Computed values

PBEsol on HSE06 geometries predicts that Zr-site Cu in m-ZrO2 (charge +2, spin 3/2, about C1 symmetry, nucleus: Zr with 7 O at 2.04 to 2.36 Å, 2.36 Å from the atom with the most spin) (remark: not checked against measurements; a lower, rearranged state exists; the ground state is unsure) has a ⁹¹Zr quadrupole coupling constant CQ of -31.1 MHz.